When a two-dimensional structure of Sb3GaSeS3Te2 (Cm) (2-layer-thick film) is calculated with HSE06@PBE (remark: doubtful), the ionisation energy is 5.86 eV.
We ran r2SCAN on the (11-20) surface of Na2ClBr (R-3m) (15.9 Å film) and found that its ionisation energy is 6.34 eV.
When a (11-20) slab of TiSiC2 (P3m1) (8.1-Å-thick slab) is calculated with PBE, the ionisation energy is 4.30 eV.
We ran LDA on a two-dimensional structure of ordered Sn0.5Ge0.5Se (Pmc21) (1 layer thick) (remark: doubtful) and found that its ionisation energy is 4.89 eV.